Simulation summary

compound; symmetry; system; theory; remark; result
HfO2; Pca21; C on O's site next to C on O's site, charge -1, spin 1/2, on the O site with 4 Hf at a mean 2.18 Å and the O site with 4 Hf at a mean 2.18 Å, about C1 symmetry, nucleus: Hf with 6 O at 2.05 to 2.27 Å and 1 C at 2.33 Å, 3.56 Å from the atom with the most spin; PBEsol on HSE06 geometries; "hardly checked against measurements for such a metal; the electron may be partly the host's own; the orbital term is left out, and may be large; the isotropic part lacks core polarization"; "Hf-177 isotropic HFCC 72.6 MHz; ¹⁷⁷Hf dipolar HFC A_dip (A∥ = A_iso + 2A_dip) 4.25 MHz"
monoclinic ZrO2; P21/c; Al on Zr's site next to La on Zr's site, charge -1, spin 1/2, about C1 symmetry, nucleus: Zr with 7 O at 2.08 to 2.22 Å, 3.1 Å from the atom with the most spin; r2SCAN on HSE06 geometries; "this charge is never the stable one; the isotropic part lacks core polarization; in a test radical the isotropic part was over 25% off the all-electron value"; Zr-91 spin-dipolar hyperfine constant A_dip (A∥ = A_iso + 2A_dip) 0.29 MHz
CH2OH on ruthenium(10-15) with a Me-amd precoverage of 2.4 per nm²; -; 1.69 nm² cell, Me-amd: N,N'-dimethylacetamidinate; optB88-vdW//rev-vdW-DF2; "the same calculation in rev-vdW-DF2 missed its lab check on clean surfaces; the clean surface's cell may differ in width"; change in adsorption energy relative to the clean surface (positive = weaker binding) 0.46 eV
Si2N2O; Cmc21; vanadium (V, which isn't a vacancy) on Si's site, charge -2, spin 3/2, about C1 symmetry, nucleus: Si with 1 O at 1.64 Å and 3 N at 1.65 to 1.75 Å, 3.06 Å from the atom with the most spin; PBEsol on HSE06 geometries; the isotropic part lacks core polarization; "²⁹Si isotropic hyperfine coupling constant -9.61 MHz; b(²⁹Si) (A∥ = a + 2b) -0.50 MHz"
(0001) face of beta-Si3N4 carrying 6.0 NH2 sites and 6.0 NH sites per nm²; -; band of the N-H stretch of NH bonded to Hf and Si (one mode per cell) at the reacting site after the step N-H* + N-Hf(NH2)3* → (N)2Hf(NH2)2* + NH3 (earlier: HfCl4 binds at N-H and loses Cl as HCl, then NH3 replaces the grafted group's Cl with NH2, releasing HCl (three times)), 1.5 nm² per periodic cell; DFT (PBEsol); "such values missed their lab check in r2SCAN+rVV10; the product may have lower forms"; band position (harmonic approximation) 3374 1/cm
CH3CH2CH3* → CH3CHCH3* + H* step on a η2-CuAl(001) slab with Al/Cu termination, Miller indices referred to axes b < c < a; -; -; optB88-vdW//rev-vdW-DF2; not checked against measurements; ΔE of reaction with adsorbates at infinite separation -0.12 eV
amorphous gallium-zinc oxide (1:2 Ga:Zn); -; "O atom (bonded to 1 Ga and 3 Zn; 3.80 Å from the defect) at an O vacancy (charge +2; the missing O was bonded to 1 Ga and 3 Zn; nearest metals Zn at 2.3 Å, Zn at 2.4 Å, Zn at 2.7 Å, Ga at 3.0 Å and Ga at 3.5 Å)"; HSE06 on r2SCAN geometries; "such values missed their lab check; a learned potential made the glass"; ¹⁷O C_Q 2.03 MHz
(101) surface of α-cristobalite SiO2 with a single-silanol density of 4.9 nm⁻²; -; "O atom (in C3H7O2V; bonded to C and V; accepting an H bond from O) of the adsorbed product of the step O-VO(OiPr)2* + H → O-VO(OiPr)* + iPrOH (earlier: VO(OiPr)3 binds at O-H and loses OiPr as iPrOH), surface concentration Γ = 0.61 nm⁻²"; r2SCAN ΔSCF on r2SCAN+rVV10 geometries; "its lab check passed, but had no case like this; the product may have lower forms"; "O 1s binding energy (referenced to the vacuum level of the adsorbate-free surface, calibrated to one measured line) 536.47 eV; O 1s BE shift from the substrate signal -1.51 eV; ΔBE_initial(O 1s) vs. substrate peak -0.68 eV; ΔBE_final(O 1s) vs. substrate peak -0.83 eV"
hexagonal La2O3; P-3m1; Al on La's site next to Zr on La's site, charge 0, spin 1/2, about Cs symmetry, nucleus: La with 7 O at 2.40 to 2.65 Å, 4.01 Å from the atom with the most spin, mean of 2 alike; HSE06 hybrid DFT; "hardly checked against measurements for such a metal; this charge is never the stable one; the isotropic part lacks core polarization"; "lanthanum-139 principal hyperfine constant closest to zero 17.6 MHz; lanthanum-139 principal hyperfine constant A2 (second largest in magnitude) 18.1 MHz; largest-magnitude principal value of the HFC tensor A(¹³⁹La) 20.2 MHz"
bare W(110); -; "C atom (in C4O4W; bonded to O and W, and to 2 W of the surface) of the adsorbed product of the step W(CO)5* → W(CO)4* + CO* (earlier: W(CO)6 dissociates at its bond to CO), coverage 0.88 per nm²"; r2SCAN ΔSCF on r2SCAN+rVV10 geometries; "its lab check passed, but had no case like this; the product may have lower forms"; EB(C 1s) (EF = 0, calibrated to one experimental line) 284.42 eV
reaction of Hf(CH3O)4 with CH3CH2OH to form Hf(CH3CH2O)(CH3O)3 and CH3OH in the gas phase; -; -; PBE0-D3(BJ)//ωB97X-D3(BJ); "the same calculation in ωB97M-V missed its lab check on activation energies; the saddle lies below the separated products"; activation enthalpy at 298 K relative to the separated reactants on the singlet surface -22.9 kJ/mol
zinc monoselenide (ZnSe); -; N at the Se position neighboring Al at the Zn position (N_Se–Al_Zn), charge 0, C3v symmetry, local vibrational mode: the 2nd highest of 4, 2-fold degenerate; HSE06 at r2SCAN's lattice; -; harmonic mode frequency ω (64-site supercell, Brillouin zone sampled at one point) 492 1/cm
Fe_Ga near the Al2O3/GaN(0001) interface; -; 3.4 Å into the GaN from its (0001) gallium-face interface with Al2O3 (interface 1); HISS; "one site in one model; shallow levels aren't counted"; "thermodynamically stable charge state for EF at the GaN valence band maximum 0.00 e; stable charge q at the GaN conduction-band edge Fermi level position -1 e"
amorphous In-Ga-Zn oxide (In:Ga:Zn = 1:4:1); -; "O atom (bonded to 2 In and 2 Ga; to 1 In and 2 Ga without the defect; 3.46 Å from the defect) at an O vacancy (charge +2; the missing O was bonded to 2 In and 1 Ga; nearest metals In at 2.3 Å, Ga at 2.7 Å, In at 2.8 Å, Ga at 3.1 Å and Ga at 3.3 Å)"; r2SCAN meta-GGA; "not checked against measurements; a learned potential made the glass; without the cell's charged background, about 0.2 eV higher per unit of positive charge; with the core hole its sign may differ"; "initial-state O 1s core-level binding energy shift relative to the O average in the defect-free film 0.42 eV; ΔEB(O 1s, initial state) with respect to the same site in the defect-free cell 0.04 eV"
gas-phase dissociative ionization e⁻ + RuH(hfac)(CO)2 → Ru(hfac)(CO)2⁺ + H + 2 e⁻; -; hfac: hexafluoroacetylacetonato; r2SCAN-D4//ωB97X-D3(BJ); not checked against measurements; thermodynamic threshold energy at 0 K 11.32 eV
N_O near the Al2O3/Al0.25Ga0.75N(0001) interface; -; interface 1, Al0.25Ga0.75N (0001) (Ga face)/amorphous Al2O3, d = 2.8 Å into the Al2O3, site bonded to 4 Al atoms; r2SCAN meta-GGA; "one site in one model; a metastable level in HSE06; the glass itself may hold the carrier; the same calculation in HSE06 missed its lab check"; energy of the 0/-1 transition level relative to the valence-band edge of Al0.25Ga0.75N 0.35 eV